Computed values

Compound; Space group; Case; Functional; Remark; Result
bare Rh(111); -; reacted GaEt3 (split into C2H5Ga (on Rh) and 2 × C2H5 (on Rh)), coverage 1.01 per nm²; r2SCAN on r2SCAN+rVV10 geometries; other products may be lower; work function with the adsorbate 4.03 eV
clean Ru(0001); -; "reaction Hhfac → hfac* + H* (by O-H scission; Hhfac = hexafluoroacetylacetone (enol)), supercell area 1.01 nm², p_gas = 10 Pa"; transition-state theory on optB88-vdW//r2SCAN+rVV10; "r2SCAN+rVV10 missed its lab check on sticking probabilities; with estimated vibrations"; "log10 of the net rate per site in s⁻¹, ignoring competing reactions (150 °C) 4.2; log10 of the net rate per site in s⁻¹, ignoring competing reactions (250 °C) 4.2; log10 of the net rate per site in s⁻¹, ignoring competing reactions (350 °C) 4.2; log10 of the net rate per site in s⁻¹, ignoring competing reactions (450 °C) 4.1"
gas-phase reaction AlH2(NEtMe) → AlH2 + NEtMe; -; -; ωB97M-V//PBE0-D3(BJ) in PySCF; not checked against measurements; bond dissociation enthalpy at 298 K 401.1 kJ/mol
Br-adsorbed NiAl(110) (θ = 13.0 Br/nm², initially adsorbate-free surface); -; reaction 1/2 Br2(g) → Br(surface), cell area 0.92 nm²; r2SCAN+rVV10; "this method missed its lab check; a rebuilt layer, which a real surface needn't reach"; "mean reaction energy (from zero up to this coverage) -1.64 eV; mean reaction energy (from 8.7 per nm² up to this coverage) -1.13 eV"
α-Al2O3; -; Si(Al) center, defects of charge -1 at 1×10²⁰ cm⁻³, no scattering by free electrons or holes, mean over crystal directions; r2SCAN + T-matrix and Boltzmann transport; "this method missed its lab check on dopants that give free carriers; the defect's scattering is probably a little low"; "lattice thermal conductivity at 300 K (free paths limited by boundaries to 20 nm) 10.4 W/(m K); lattice thermal conductivity at 300 K (free paths limited by boundaries to 100 nm) 16.1 W/(m K); lattice thermal conductivity at 300 K (free paths limited by boundaries to 1000 nm) 23.4 W/(m K)"
CH2CC/RhAl(110) with mixed Al/Rh termination; -; -; optB88-vdW//rev-vdW-DF2; the same calculation in rev-vdW-DF2 missed its lab check; formation energy (against CH4(g) and H2(g)) 4.47 eV
oxygen vacancy near the a-HfO2/a-InGaZn4O7 interface; -; site in the amorphous InGaZn4O7 film, 6.6 Å off interface 2, bonds to 1 gallium, 1 indium and 2 zinc; TASK; "one site in one model; shallow levels aren't counted; a lower structure may be missing"; "stable charge with the Fermi level at the VBM of amorphous InGaZn4O7 2 e; stable charge with the Fermi level at the CBM of amorphous InGaZn4O7 0.00 e"
neutral Sn–O bond hydrolysis in Sn(OH)3–OSn(OH)3 (SnO2 cluster model) in water; -; hydrolysis in pure water, 4 additional explicit water molecules; PBE0-D3(BJ)/SMD//B3LYP-D4; "this method missed its lab check; the metal has fewer neighbors than in many solids, so may react far more easily than its film; the metal may hold too few waters; ωB97M-V's barriers on metals are below measured ones; forms with a further bridge, which can be much lower, were left out"; "Gibbs energy barrier at 25 °C (largest rise from the reactants or any minimum reached first) 39.0 kJ/mol; log10 of the Eyring rate per bond in s⁻¹ (25 °C, in pure water) 6.0"
an isolated pair of neutral Te and Tl atoms; -; lowest electronic state found, spin-unrestricted; scalar-relativistic r2SCAN; -; "net number of unpaired spins (1 Å apart) 1; net number of unpaired spins (1.1 Å apart) 1; net number of unpaired spins (1.2 Å apart) 1; net number of unpaired spins (1.3 Å apart) 1; net number of unpaired spins (1.4 Å apart) 1; net number of unpaired spins (1.5 Å apart) 1"
amorphous SiO2 surface bearing 4.1 OH per square nanometer; -; "etch step (*O)2SiF2 + Cl2(g) → (*O)SiClF2 + *OCl (Cl2 breaking the Si-O back bond; once the site has reacted with 1 HF), central Si with r(Si–F) = 1.57, 1.58 Å and r(Si–O) = 1.61, 1.61 Å before reaction, scissile bond 1.61 Å, A_cell = 1.45 nm²"; r2SCAN+rVV10; "one patch of a glass that a learned potential made; one site of one small amorphous model; the surface is metastable, as it has a lower form; so low a frequency is only rough"; lower bound on the transition state's imaginary frequency 109 cm-1
the gas-phase ligand exchange Rh(CH2CHCH2)3 + SiH(CH3)3 → RhH(CH2CHCH2)2 + Si(CH2CHCH2)(CH3)3; -; -; ωB97X-D3(BJ); -; "reaction entropy at 298 K and 1 bar 38.7 J/(mol K); zero-point contribution to the reaction enthalpy -6.0 kJ/mol"
TiN; Fm-3m; interstitial H, another low site, H next to 1 N, 1.00 Å from the nearest ideal N site; DFT (r2SCAN); not checked against measurements; "relative energy (above r2SCAN's most stable site, which has H next to 4 Ti and 4 N; without zero-point energy) 0.14 eV"
the reaction C2H5* → CH3CH* + H* on Si-terminated tetragonal MoSi2(112); -; -; harmonic transition-state theory on RPBE//rev-vdW-DF2; the barrier may be too low, as DFT didn't follow the whole path; "log10 of the forward rate constant in s⁻¹ (200 °C) -4.6; log10 of the forward rate constant in s⁻¹ (300 °C) -1.6; log10 of the forward rate constant in s⁻¹ (400 °C) 0.5; log10 of the backward rate constant in s⁻¹ (300 °C, per site at unit coverages) 3.4"
wurtzite GaN; -; Li(Ga) center, lowest-energy configuration for each charge state; DFT (r2SCAN); not checked against measurements; "transition level above valence band (-1/-2) 0.72 eV; pressure coefficient of the transition level's height above the valence band (-1/-2) -3 meV/GPa; pressure coefficient of the transition level's depth below the conduction band (-1/-2) 38 meV/GPa"
gaseous Zn(vinyl)2; -; name: divinylzinc; B2GP-PLYP-D3(BJ)//ωB97X-D3(BJ); not checked against measurements; "vertical ionization energy 9.50 eV; adiabatic ionization energy 8.99 eV"
beta-Si3N4; P63/m; Ge on Si's site next to O on N's site, charge -1, Cs symmetry, atom: the defect's O, with 2 Si as neighbours; DFT (r2SCAN); -; "single-atom (Einstein) wavenumber (stiffest axis, with all other atoms held) 894 cm-1; single-atom (Einstein) wavenumber (middle axis, with all other atoms held) 523 cm-1; single-atom (Einstein) wavenumber (softest axis, with all other atoms held) 355 cm-1"
amorphous-phase HfO2, θ(F) = 6.7 nm⁻²; -; etch step HBr(g) → Br (on 1 Hf) + H (on 1 O) (HBr splitting its H-Br bond, starting over Hf and O), cell area 1.19 nm²; HSE06-D3(BJ)//r2SCAN+rVV10; "not checked against measurements; one patch of a glass that a learned potential made; the surface is metastable, as it has a lower form"; "adsorption energy before reaction (negative if bound) -0.62 eV; reaction energy (from the separated reactants to the product) -1.25 eV"
amorphous Ga-Zn mixed oxide with a molar Ga-to-Zn ratio of 1:1; -; "H atom (neighbours Zn at 1.68 Å (which has 5 O); nearest O at 2.38 and 2.49 Å) with the most spin in its sphere at interstitial H (charge 0; as H on metal; nearest metals Zn at 1.7 Å, Zn at 2.4 Å, Ga at 2.6 Å, Zn at 2.9 Å and Ga at 3.0 Å)"; DFT (r2SCAN); "a learned potential made the glass; this form is never the stable one in HSE06"; "isotropic ¹H hyperfine coupling 909 MHz; principal ¹H hyperfine value (smallest in size) 907 MHz; principal ¹H hyperfine value (middle in size) 909 MHz; principal ¹H hyperfine value (largest in size) 912 MHz"
gas-phase reaction SbH2(vinyl) → SbH + C2H4; -; -; PBE0-D3(BJ); not checked against measurements; "reaction enthalpy at 298 K 71.3 kJ/mol; reaction entropy at 298 K and 1 bar 125 J/(mol K)"
amorphous oxide with a metal composition of In:Ga:Zn = 1:3:2; -; "O atom (of a hydroxyl; neighbours Zn at 2.08 Å (which has 5 O), In at 2.27 Å (6 O), In at 2.32 Å (6 O); H at 0.971 Å; 0.97 Å from the defect) at interstitial H (charge +1; as a hydroxyl; nearest metals Zn at 2.4 Å, In at 2.5 Å, In at 2.8 Å, Ga at 2.9 Å and Zn at 2.9 Å)"; r2SCAN with a full core hole; "such values missed their lab check; a learned potential made the glass"; "shift of the onset of the O K-edge absorption (relative to the same atom without the defect) 2.12 eV; shift of the centroid of the O K-edge absorption (relative to the same atom without the defect) 0.85 eV"
clean Cu(111); -; hexanethiol adsorbed, supercell area of 0.88 nm²; transition-state theory on r2SCAN+rVV10; crowded by its periodic images; "Arrhenius activation energy of molecular desorption (250 °C) 1.33 eV; log10 of the prefactor of molecular desorption in s⁻¹ (250 °C) 18.1; log10 of the rate constant of molecular desorption in s⁻¹ (150 °C) 2.3; log10 of the rate constant of molecular desorption in s⁻¹ (250 °C) 5.3; log10 of the rate constant of molecular desorption in s⁻¹ (350 °C) 7.4; log10 of the rate constant of molecular desorption in s⁻¹ (450 °C) 8.8"
the gas-phase dissociative electron attachment e⁻ + Os(OH)2 → Os(OH) + OH⁻; -; -; PBE0-D3(BJ)//ωB97X-D3(BJ); "not checked against measurements; a ground state's spin is unsure"; thermochemical threshold energy at 0 K 2.69 eV
V_O defect in the interface region of Al2O3 on GaN(0001); -; amorphous Al2O3 on GaN(0001) (Ga face), interface no. 1, 3.6 Å from the interface into the Al2O3, site with 3 Al nearest neighbours; hybrid DFT (HSE06); "one site in one model; a metastable level; this method missed its lab check"; "transition level above valence band of GaN (+1/0) 2.59 eV; transition level below conduction band of GaN (+1/0) 0.62 eV; transition level above valence band of amorphous Al2O3 (+1/0) 3.39 eV; transition level below conduction band of amorphous Al2O3 (+1/0) 2.05 eV"
Si(001)/Si4O5N2 interface; -; Si dangling bond (backed by three Si, a centre of the Pb family) with added S near the interface, 0.9 angstroms inside the silicon from interface 1; hybrid DFT (HSE06); "one site in one model; the passivant also bonds to other atoms"; "net spin moment (charge state +1) 0.00 μB; length of the S atom's shortest bond, to Si (charge state +1) 2.201 Å; intrinsic atomic orbital (IAO) charge of the S atom (charge state +1) -0.30 e"